First-principles data

PBEsol run on Zn2SbTe in Amm2 finished: Poisson's ratio (Hill average) = 0.250, longitudinal speed of sound in a polycrystal = 3.524 km/s, transverse speed of sound in a polycrystal = 2.034 km/s, elastic Debye temperature = 239.0 K
r2SCAN run on KNa2P (potassium sodium phosphide) in Fm-3m finished: Poisson's ratio (Hill average) = 0.236, longitudinal speed of sound in a polycrystal = 4.900 km/s, transverse speed of sound in a polycrystal = 2.880 km/s, elastic Debye temperature = 333.9 K
HSE12 run on Zr6PdIn intermetallic in Pm-3 finished: Poisson's ratio (Hill average) = 0.320, longitudinal speed of sound in a polycrystal = 4.804 km/s, transverse speed of sound in a polycrystal = 2.471 km/s, elastic Debye temperature = 296.6 K
PBEsol run on Fe4CoNiB4 (iron cobalt nickel boride) in C2/m finished: Poisson's ratio (Hill average) = 0.286, longitudinal speed of sound in a polycrystal = 7.597 km/s, transverse speed of sound in a polycrystal = 4.161 km/s, elastic Debye temperature = 679.0 K
r2SCAN run on ordered Mg0.25Cd0.75O in P-43m finished: Poisson's ratio (Hill average) = 0.405, longitudinal speed of sound in a polycrystal = 4.950 km/s, transverse speed of sound in a polycrystal = 1.979 km/s, elastic Debye temperature = 269.5 K
PBEsol run on WMoRuCu intermetallic in Pmm2 finished: Poisson's ratio (Hill average) = 0.351, longitudinal speed of sound in a polycrystal = 5.518 km/s, transverse speed of sound in a polycrystal = 2.643 km/s, elastic Debye temperature = 367.6 K
HSE06 run on CaPdF6 in Fm-3m finished: Poisson's ratio (Hill average) = 0.326
HSE06 run on strontium hexafluorogermanate in Fm-3m finished: Poisson's ratio (Hill average) = 0.326
PBEsol run on CaZrSb in P4/nmm finished: Poisson's ratio (Hill average) = 0.264, longitudinal speed of sound in a polycrystal = 4.566 km/s, transverse speed of sound in a polycrystal = 2.587 km/s, elastic Debye temperature = 289.5 K
PBEsol run on TiCr5Se6 (titanium chromium selenide) in P-31m (remark: doubtful) finished: Poisson's ratio (Hill average) = 0.261, longitudinal speed of sound in a polycrystal = 4.353 km/s, transverse speed of sound in a polycrystal = 2.476 km/s, elastic Debye temperature = 318.1 K
rev-vdW-DF2 run on Pb3As4 (lead arsenide) in P-43m finished: Poisson's ratio (Hill average) = 0.290, longitudinal speed of sound in a polycrystal = 2.614 km/s, transverse speed of sound in a polycrystal = 1.421 km/s, elastic Debye temperature = 150.7 K
HSE12 run on MgZrIrCo intermetallic in F-43m finished: Poisson's ratio (Hill average) = 0.241, longitudinal speed of sound in a polycrystal = 5.672 km/s, transverse speed of sound in a polycrystal = 3.312 km/s, elastic Debye temperature = 440.6 K
PBEsol run on Y2AgSi (yttrium silver silicide) in Amm2 finished: Poisson's ratio (Hill average) = 0.277, longitudinal speed of sound in a polycrystal = 4.876 km/s, transverse speed of sound in a polycrystal = 2.707 km/s, elastic Debye temperature = 316.0 K
PBEsol run on antiperovskite Sr3SnO finished: Poisson's ratio (Hill average) = 0.185, longitudinal speed of sound in a polycrystal = 4.492 km/s, transverse speed of sound in a polycrystal = 2.793 km/s, elastic Debye temperature = 307.4 K
HSE06 run on Nb6IrNi intermetallic in Pm-3 finished: Poisson's ratio (Hill average) = 0.306, longitudinal speed of sound in a polycrystal = 5.914 km/s, transverse speed of sound in a polycrystal = 3.126 km/s, elastic Debye temperature = 408.9 K
PBEsol run on Ti6PtSn in Pm-3 finished: Poisson's ratio (Hill average) = 0.300, longitudinal speed of sound in a polycrystal = 5.529 km/s, transverse speed of sound in a polycrystal = 2.953 km/s, elastic Debye temperature = 387.3 K
PBEsol run on Ba3AlO (barium aluminum oxide) in Pm-3m finished: Poisson's ratio (Hill average) = 0.289, longitudinal speed of sound in a polycrystal = 3.544 km/s, transverse speed of sound in a polycrystal = 1.932 km/s, elastic Debye temperature = 203.8 K
LDA run on NbIrSn in F-43m finished: Poisson's ratio (Hill average) = 0.328, longitudinal speed of sound in a polycrystal = 5.079 km/s, transverse speed of sound in a polycrystal = 2.570 km/s, elastic Debye temperature = 321.1 K
PET-MAD-S 1.6 (machine-learned potential) run on Fr2RbBiH6 (francium rubidium bismuth hydride) in Fm-3m finished: Poisson's ratio (Hill average) = 0.254, longitudinal speed of sound in a polycrystal = 2.483 km/s, transverse speed of sound in a polycrystal = 1.426 km/s, elastic Debye temperature = 163.0 K
PBEsol run on VIr3 intermetallic in Pm-3m finished: Poisson's ratio (Hill average) = 0.230, longitudinal speed of sound in a polycrystal = 5.936 km/s, transverse speed of sound in a polycrystal = 3.517 km/s, elastic Debye temperature = 484.9 K
LDA run on CsPN2 in Fd-3m finished: Poisson's ratio (Hill average) = 0.209, longitudinal speed of sound in a polycrystal = 7.828 km/s, transverse speed of sound in a polycrystal = 4.750 km/s, elastic Debye temperature = 656.7 K
PBEsol run on ScTaIr2 intermetallic in Cmmm finished: Poisson's ratio (Hill average) = 0.342, longitudinal speed of sound in a polycrystal = 4.683 km/s, transverse speed of sound in a polycrystal = 2.294 km/s, elastic Debye temperature = 304.5 K
LDA run on HfTa3CN3 in Pm-3m finished: Poisson's ratio (Hill average) = 0.284, longitudinal speed of sound in a polycrystal = 6.277 km/s, transverse speed of sound in a polycrystal = 3.450 km/s, elastic Debye temperature = 520.6 K
PBEsol run on BaPt4Mg intermetallic in F-43m finished: Poisson's ratio (Hill average) = 0.362, longitudinal speed of sound in a polycrystal = 3.825 km/s, transverse speed of sound in a polycrystal = 1.779 km/s, elastic Debye temperature = 223.9 K
HSE06 run on ordered Ti0.5Zr0.5Zn in Fm-3m finished: Poisson's ratio (Hill average) = 0.293, longitudinal speed of sound in a polycrystal = 5.334 km/s, transverse speed of sound in a polycrystal = 2.885 km/s, elastic Debye temperature = 373.1 K
PBEsol run on TaMoIrPt in Pmmm finished: Poisson's ratio (Hill average) = 0.268, longitudinal speed of sound in a polycrystal = 5.400 km/s, transverse speed of sound in a polycrystal = 3.039 km/s, elastic Debye temperature = 406.7 K
PBEsol run on TiMoPtAl in Pmmm finished: Poisson's ratio (Hill average) = 0.330, longitudinal speed of sound in a polycrystal = 5.436 km/s, transverse speed of sound in a polycrystal = 2.738 km/s, elastic Debye temperature = 372.8 K
PBEsol run on TiSeTe in F-43m finished: Poisson's ratio (Hill average) = 0.342, longitudinal speed of sound in a polycrystal = 3.269 km/s, transverse speed of sound in a polycrystal = 1.603 km/s, elastic Debye temperature = 185.7 K
PBEsol run on TaNb2Mo in Immm finished: Poisson's ratio (Hill average) = 0.375, longitudinal speed of sound in a polycrystal = 5.040 km/s, transverse speed of sound in a polycrystal = 2.251 km/s, elastic Debye temperature = 294.6 K
r2SCAN run on SrLaIr4 intermetallic in F-43m finished: Poisson's ratio (Hill average) = 0.361, longitudinal speed of sound in a polycrystal = 4.119 km/s, transverse speed of sound in a polycrystal = 1.920 km/s, elastic Debye temperature = 241.1 K
PBEsol run on Ba2YAsO6 in Fm-3m finished: Poisson's ratio (Hill average) = 0.252, longitudinal speed of sound in a polycrystal = 6.465 km/s, transverse speed of sound in a polycrystal = 3.722 km/s, elastic Debye temperature = 513.9 K
HSE06 run on HfCu4Zn in F-43m finished: Poisson's ratio (Hill average) = 0.284, longitudinal speed of sound in a polycrystal = 4.723 km/s, transverse speed of sound in a polycrystal = 2.595 km/s, elastic Debye temperature = 359.1 K